First-principles data

- gas-phase protolysis W((CH3)3CN)2(N(CH3)2)2 + HCOOH → W((CH3)3CN)2(N(CH3)2)(HCOO) + HN(CH3)2: ωB97X-D3(BJ) distance between the newly bonded W and O atoms in the first product 2.07 Å, W-O Mayer BO (bond formed, product 1) 0.88, Hirshfeld stockholder charge on the first product's tungsten atom 0.67 e, new H–N bond length in the second product 1.01 Å, Mayer bond order of the new H-N bond in the second product 0.98
- the first transition state in the aqueous cleavage of the W-O bond of WO2(OH)-OWO2OH (a cluster model of WO3) by F⁻, 2 further explicit waters, etchant at 1 mol/L, a path on which the metal first binds the new group; at this point: W-F forms: B3LYP-D4/C-PCM interatomic distance r(W-O) for the bond to the departing group 1.850 Å, magnitude of the imaginary vibrational frequency 104 cm-1, length of the partially formed W-F bond 2.851 Å, attack angle relative to the bond to the leaving group 79 °
- gas-phase ligand exchange WOF4 + CH3CH(CH3)OH → WO(CH3CH(CH3)O)F3 + HF: ωB97X-D3(BJ) distance between the newly bonded W and O atoms in the first product 1.84 Å, W-O Mayer BO (bond formed, product 1) 1.20, Hirshfeld stockholder charge on the first product's tungsten atom 0.92 e, new H–F bond length in the second product 0.93 Å, Mayer bond order of the new H-F bond in the second product 0.97